First-principles data

| Crystal | Space group | Functional | Result |
|---|---|---|---|
| hexagonal BiGaO<sub>3</sub> | P6<sub>3</sub>/mmc, #194 | DFT (PBE) | elastic stiffness coefficient c<sub>13</sub> 132.5 GPa; elastic stiffness coefficient c<sub>33</sub> 196.8 GPa; elastic stiffness coefficient c<sub>44</sub> 85.27 GPa; Poisson's ratio ν<sub>H</sub> in the Hill approximation 0.358; polycrystalline longitudinal sound velocity 5.072 km s⁻¹; S-wave velocity of the polycrystalline material 2.387 km s⁻¹ |
| Rb3Cl2Br | P-3m1 | optB88-vdW | elastic stiffness coefficient c<sub>13</sub> 14.87 GPa; elastic stiffness coefficient c<sub>33</sub> 31.76 GPa; elastic stiffness coefficient c<sub>44</sub> 15.43 GPa; Poisson's ratio ν<sub>H</sub> in the Hill approximation 0.255; polycrystalline longitudinal sound velocity 3.244 km s⁻¹; S-wave velocity of the polycrystalline material 1.859 km s⁻¹ |
| NaAgCl2 | P4/mmm | DFT (PBE) | elastic stiffness coefficient c<sub>13</sub> 23.26 GPa; elastic stiffness coefficient c<sub>33</sub> 53.18 GPa; elastic stiffness coefficient c<sub>44</sub> 9.92 GPa; Poisson's ratio ν<sub>H</sub> in the Hill approximation 0.346; polycrystalline longitudinal sound velocity 3.577 km s⁻¹; S-wave velocity of the polycrystalline material 1.737 km s⁻¹ |
| tetragonal FeIr<sub>2</sub>Ni<sub>4</sub>Ge | P4/mmm, #123 | DFT (PBE) | elastic stiffness coefficient c<sub>13</sub> 160.6 GPa; elastic stiffness coefficient c<sub>33</sub> 312.1 GPa; elastic stiffness coefficient c<sub>44</sub> 127.4 GPa; largest on-site spin moment 2.876 μ_B |